Simulation summary

Q: What does HSEsol give for an atomically thin sheet of HfSnS2Se2?
A: The computed Eg is 0.21 eV.

Q: What does PBE+D3(BJ) give for rubidium hexafluoroarsenate [R-3, No. 148] (at 6 GPa)?
A: The computed Eg is 5.06 eV.